Computed values

Within r2SCAN, CsEuB3H12 [P21212, No. 18] is found to have an opposite-spin valence band edge below the VBM of 4.43 eV and an opposite-spin conduction band edge above the CBM of 0.42 eV.
AmCaBaSbO6 [C2/c, No. 15] was studied in r2SCAN, where its opposite-spin valence band edge below the VBM equals 2.49 eV and its opposite-spin conduction band edge above the CBM equals 1.54 eV.